Simulation summary

Formula; Space group; System; Theory; Remark; Result
tetragonal (P42/nmc) ZrO₂ with uncompensated O vacancies on 4.69% of the O sites; -; stress-free, Zr32O61 cell; r²SCAN+rVV10; not checked against measurements; "Hill bulk modulus 194 GPa; Hill shear modulus 76 GPa"
RuAl (ruthenium monoaluminide); #221; randomly distributed substitutional Mo on Al sites, 6.1 per 100 lattice sites, or 12% of the Al sites, atoms at rest, averaged over directions; LDA + Kubo-Greenwood on PBEsol geometries; not checked against measurements; "residual resistivity 36.2 μΩ cm; residual resistivity per defect concentration 5.9 μΩ cm per % of sites"
formation of SiHF(SiH₃)₂ and H₂O from HF and SiH(OH)(SiH₃)₂ in aqueous solution; -; undissociated molecules at 1 mol/L in pure water, no explicit solvent; r²SCAN-D4/SMD//B3LYP-D4; "checked against only a few measurements; the continuum hydrates HF too weakly"; Gibbs energy of reaction at 25 °C -32.1 kJ/mol
ZrO₂:Ce (Pca2₁, Ce on 12.5% of cation sites); -; (111) film at -2% biaxial strain, one quasi-random Zr28Ce4O64 cell, single domain, axis 1 the long one and 3 along the polarization as counted from fluorite; r²SCAN+rVV10; -; "clamped-ion piezoelectric constant e33 0.66 C/m²; internal-strain part of the piezoelectric constant e33 -3.08 C/m²; clamped-ion elastic constant C33 435 GPa"
Cu(CH3C(O)CHC(CH2)O)(P(CH3)3) adsorbed on Cu(111); -; -; rev-vdW-DF2; -; "net Bader charge on the adsorbate -0.34 e; work function change on adsorption (one adsorbate per 1.41 nm²) -1.11 eV; highest harmonic wavenumber of the adsorbate 3082 cm-1"
one added water molecule (whole or as two hydroxyls) in amorphous In-Ga oxide (In:Ga = 1:2); -; charge 0, as two hydroxyls, with O bonded to In at 2.12 Å, In at 2.17 Å, and O bonded to Ga at 1.93 Å, In at 2.19 Å; DFT-r2SCAN; a learned potential made the glass; "highest harmonic wavenumber of the defect's atoms, with the host held 3609 cm-1; mean Bader charge of that O -1.27 e"
AlN (aluminium nitride); -; Ge incorporated on the N sublattice (Ge_N), charge +1, spin 1, about Cs symmetry, nucleus: Ge with 4 Al at 2.28 to 2.42 Å, part of the defect and with the most spin; DD-PBE0 on HSE06 geometries; the isotropic part lacks core polarization; "isotropic ⁷³Ge hyperfine coupling a 11.9 MHz; axial ⁷³Ge hyperfine coupling b (A∥ = a + 2b) 16.4 MHz"
monoclinic (P21/c) ZrO2 with Al on 6.25% of the cation sites and Ta on 6.25% of the cation sites; -; stress-free, one quasi-random Zr28Al2Ta2O64 cell; HSE06 on r²SCAN+rVV10 geometries; not checked against measurements; calculated band gap (counting any defect levels) 5.09 eV